- Co4NiSi10 (C2/m), Ga substituting for Si (site 4 of 5), 1 in 30: r2SCAN density of states within about 0.4 eV of the Fermi level 0.281 states/eV per atom
- tetragonal Ti2SnN3Br (P4/mmm, no. 123), neutral V(N) (5-fold site), 28-atom supercell: PBE density of states within about 0.4 eV of the Fermi level 0.455 states/eV per atom
- MgIn2 (C2/m): PBEsol density of states within about 0.4 eV of the Fermi level 0.403 states/eV per atom
- trigonal ordered SnSi1.5Ge0.5C2 (P3m1, no. 156): PBE density of states within about 0.4 eV of the Fermi level 0.100 states/eV per atom
- trigonal GaAlNAs (P3m1, no. 156): PBE density of states within about 0.4 eV of the Fermi level 0.086 states/eV per atom
- trigonal NiAl2 (P-3m1, no. 164): LDA density of states within about 0.4 eV of the Fermi level 0.414 states/eV per atom
- trigonal MoSi4C5 (P3m1, no. 156), neutral C(Si) (site 2 of 4), 40-atom supercell: GFN1-xTB (tight binding) (remark: doubtful: the average over energy may be far from the value at the Fermi level itself, and can even change the other way) density of states within about 0.4 eV of the Fermi level 0.207 states/eV per atom
- cubic MnFe (Pm-3m, no. 221), Zn(Mn), doped with 25% zinc: PBE density of states within about 0.4 eV of the Fermi level 1.259 states/eV per atom, spin polarisation near the Fermi level 36.88 %, net spin moment of the cell 11.05 μB, largest spin moment on one atom 1.629 μB
- hexagonal BiTaN2S (P-6m2, no. 187): PBEsol density of states within about 0.4 eV of the Fermi level 0.156 states/eV per atom
- B1 hafnium monocarbide, Si(C), substitution level 1/27: r2SCAN+D3(BJ) density of states within about 0.4 eV of the Fermi level 0.127 states/eV per atom
- SrCaZr2Al8 (Cm), neutral Al-on-Zr antisite (next to 12 Al, 1 Sr and 3 Zr), 36-atom cell: PBEsol density of states within about 0.4 eV of the Fermi level 0.477 states/eV per atom
- rhombohedral Hf2CN (R-3m, no. 166), neutral V(Hf), 28-atom supercell: PBEsol density of states within about 0.4 eV of the Fermi level 0.156 states/eV per atom
- tetragonal LiMnAs (P4/nmm, no. 129), Cu(Li), substitution level 1/8: r2SCAN density of states within about 0.4 eV of the Fermi level 0.045 states/eV per atom, net spin moment of the cell 0.000 μB, largest spin moment on one atom 3.803 μB
- trigonal SnGe2 (P3m1, no. 156): r2SCAN density of states within about 0.4 eV of the Fermi level 0.056 states/eV per atom
- monoclinic Ta4NbWCN5 (Pm, no. 6): PBE density of states within about 0.4 eV of the Fermi level 0.146 states/eV per atom, energy of mixing from Ta4Nb2CN5 and Ta4W2CN5 in the Pm structure -37.36 meV/atom
- TaNbP2 (Cm), Si substituting for P (site 7 of 8), 12.5% Si: PBE (remark: doubtful) density of states within about 0.4 eV of the Fermi level 0.333 states/eV per atom